Computed values

SiO2(101) (α-cristobalite, single SiOH: 4.9 nm⁻²), O atom (in a molecule with no bond to the surface; bonded to H and C; donating an H bond to O) of intact adsorbed tBuCOOH, at a coverage of 0.61/nm²
functional: r²SCAN+rVV10
bond length d(O-H): 0.99 Å
bond length d(O-C): 1.31 Å
length of the hydrogen bond donated to oxygen, measured between H and the acceptor: 1.69 Å
z − z(top heavy atom of the adsorbate-free surface): 1.6 Å